Simulation summary

compound & system & method & remark & isotropic ⁶⁹Ga hyperfine coupling [MHz] & principal ⁶⁹Ga hyperfine value (smallest in size) [MHz] & principal ⁶⁹Ga hyperfine value (middle in size) [MHz] & principal ⁶⁹Ga hyperfine value (largest in size) [MHz] \\
\hline
In-Ga-O in the amorphous phase (In:Ga at. ratio 1:5) & Ga atom (neighbours O at 1.85, 1.85, 1.87, 2.02 and 2.35 Å; nearest metal Ga at 2.76 Å; 4.1 Å from the defect) at an O vacancy with one H 2.1 Å away (charge 0; as H on metal; the missing O was bonded to 3 Ga; the metals nearest to the vacant site are Ga at 1.7 Å, Ga at 2.2 Å, Ga at 2.4 Å, Ga at 3.2 Å and Ga at 3.4 Å) & LAK on r2SCAN geometries & not checked against measurements; a learned potential made the glass; the isotropic part lacks core polarization; this form is never the stable one in HSE06 & 47.2 & 45.3 & 45.6 & 50.5 \\
amorphous 2:1:1 indium-gallium-zinc oxide & Ga atom (neighbours O at 1.81, 1.84 and 1.92 Å; H at 1.57 Å; nearest metal Zn at 3.03 Å; 1.57 Å from the defect) at an O vacancy with one H 2.4 Å away (charge 0; as H on metal; the missing O was bonded to 1 In and 2 Ga; the metals nearest to the vacant site are In at 1.8 Å, In at 2.4 Å, Ga at 2.6 Å, Zn at 3.0 Å and Ga at 3.5 Å) & r²SCAN & not checked against measurements; a learned potential made the glass; this method's Ga and In couplings were 30 to 70% too small in two measured radicals; the isotropic part lacks core polarization; this form is never the stable one in HSE06 & 33.2 & 28.8 & 29.0 & 41.9 \\
amorphous phase of InGaZnO₄ (270 K/ps quench) & Ga atom (neighbours O at 1.86, 1.86, 1.88, 2.09 and 2.14 Å; nearest metal Ga at 3.22 Å; 6.81 Å from the defect) at an O vacancy holding one H (charge 0; as H on metal; the missing O was bonded to 1 In and 2 Ga; nearest metals Ga at 1.7 Å, Ga at 1.7 Å, Zn at 2.9 Å, In at 3.4 Å and Zn at 3.5 Å) & r²SCAN & not checked against measurements; a learned potential made the glass; this method's Ga and In couplings were 30 to 70% too small in two measured radicals; the isotropic part lacks core polarization; this form is never the stable one in HSE06 & 53.3 & 51.3 & 51.4 & 57.1 \\
amorphous 3:1:2 indium-gallium-zinc oxide & Ga atom (neighbours O at 1.94, 1.95, 1.99 and 2.01 Å; H at 1.65 Å; nearest metal Ga at 2.97 Å; 1.65 Å from the defect) at an O vacancy holding one H (charge 0; as H on metal; the missing O was bonded to 2 In and 1 Ga; nearest metals Ga at 1.8 Å, In at 2.4 Å, In at 2.5 Å, Ga at 3.1 Å and Zn at 3.2 Å) & LAK on r2SCAN geometries & not checked against measurements; a learned potential made the glass; it may ionize in a larger cell; the isotropic part lacks core polarization; this form is never the stable one in HSE06 & 229 & 214 & 215 & 258 \\
amorphous 1:3:2 indium-gallium-zinc oxide & Ga atom (neighbours O at 1.80, 1.85, 1.98 and 2.07 Å; nearest metal Ga at 2.73 Å; 4.94 Å from the defect) at an O vacancy (charge +1; the missing O was bonded to 3 Ga; nearest metals Ga at 2.1 Å, Ga at 2.5 Å, Ga at 2.6 Å, Zn at 2.7 Å and Ga at 3.5 Å) & r²SCAN & not checked against measurements; a learned potential made the glass; this method's Ga and In couplings were 30 to 70% too small in two measured radicals; the isotropic part lacks core polarization; this form is never the stable one in HSE06 & 461 & 422 & 422 & 539 \\
non-crystalline Ga₂O₃ & Ga atom (neighbours O at 1.89 and 1.92 Å; H at 1.58 Å; nearest metal Ga at 3.03 Å; 1.2 Å from the defect) with the most spin in its sphere at an O vacancy with one H 2.1 Å away (charge 0; as H on metal; the missing O was bonded to 2 Ga; the metals nearest to the vacant site are Ga at 1.2 Å, Ga at 2.2 Å, Ga at 3.2 Å, Ga at 3.5 Å and Ga at 3.5 Å) & LAK on r2SCAN geometries & not checked against measurements; a learned potential made the glass; the isotropic part lacks core polarization; this form is never the stable one in HSE06 & 1568 & 1462 & 1470 & 1770 \\
Ga-Zn-O in the amorphous phase (Ga:Zn at. ratio 1:2) & Ga atom (neighbours O at 1.82, 1.88 and 1.88 Å; nearest metal Zn at 2.74 Å; 1.73 Å from the defect) with the most spin in its sphere at an O vacancy holding one H (charge 0; as H on metal; the missing O was bonded to 1 Ga and 2 Zn; nearest metals Zn at 1.2 Å, Ga at 1.7 Å, Zn at 2.5 Å, Zn at 3.3 Å and Ga at 3.4 Å) & LAK on r2SCAN geometries & not checked against measurements; a learned potential made the glass; it may ionize in a larger cell; the isotropic part lacks core polarization; this form is never the stable one in HSE06 & 1960 & 1894 & 1897 & 2089 \\
Ga-Zn-O in the amorphous phase (Ga:Zn at. ratio 5:1) & Ga atom (neighbours O at 1.81, 1.84, 1.86 and 1.86 Å; nearest metal Ga at 2.99 Å; 4.68 Å from the defect) at an O vacancy holding one H (charge 0; as H on metal; the missing O was bonded to 3 Ga; nearest metals Ga at 2.0 Å, Ga at 2.0 Å, Ga at 2.1 Å, Ga at 3.2 Å and Ga at 3.4 Å) & LAK on r2SCAN geometries & not checked against measurements; a learned potential made the glass; it may ionize in a larger cell; the isotropic part lacks core polarization; this form is never the stable one in HSE06 & 193 & 189 & 189 & 200 \\